Calculated properties

Task: estimate the harmonic transition-state theory on optB88-vdW//rev-vdW-DF2 result for the reaction Ru(C2H5)* → Ru(C2H4)* + H* on Ru(0001) (remark: the same calculation in rev-vdW-DF2 missed its lab check on barriers; the barrier may be too low, as DFT didn't follow the whole path).
Answer: log10(k<sub>f</sub>/s⁻¹) at 200 °C 11.5, log10(k<sub>f</sub>/s⁻¹) at 300 °C 11.8, log10(k<sub>f</sub>/s⁻¹) at 400 °C 11.9 and log10(k<sub>rev</sub>/s⁻¹) at 300 °C, per site at unit coverages 10.0

Q: What does ωB97M-V//ωB97X-D3(BJ) give for the gas-phase dissociation Ge(OH)(dmap)⁺ → Ge(OH)⁺ + dmap (dmap: 1-dimethylamino-2-propoxo) (remark: not checked against measurements)?
A: The energy of dissociation at 0 K is 3.60 eV.

Task: estimate the PBEsol ΔSCF on r2SCAN+rVV10 geometries result for a C atom (in C6H10; bonded to 3 H and C; one of 2 alike) of reacted 3-hexyne (turned into C7H13 (with CH3 from the slab, on Si)) on amorphous SiO<sub>2</sub> with a surface Si-CH<sub>3</sub> density of 4.1 nm⁻² (coverage 0.69 × 10¹⁴ cm⁻²) (remark: its lab check passed, but had no case like this; one small patch, and a learned potential made the glass; other products may be lower).
Answer: C 1s XPS binding energy referred to the vacuum level of the surface before adsorption and calibrated to a single measured peak 289.31 eV

Q: What does DFT (r2SCAN) give for an In atom (with a share of the trapped electrons; neighbours O at 2.11, 2.18, 2.49 and 2.52 Å; nearest metal Ga at 2.72 Å; 3.25 Å from the defect) at interstitial H (charge -1; as a hydroxyl; nearest metals Ga at 2.6 Å, Zn at 2.6 Å, Zn at 2.7 Å, In at 3.0 Å and Ga at 3.2 Å) in non-crystalline InGaZnO<sub>4</sub> (remark: a learned potential made the glass; it may ionize in a larger cell; metals trap two of the electrons, and in HSE06 such forms are almost never as stable as charge +1; includes a lasting rearrangement of the glass)?
A: The gain ΔN<sub>s</sub> in sphere-integrated s-state occupation, referenced to the same atom in the defect-free system is 0.22.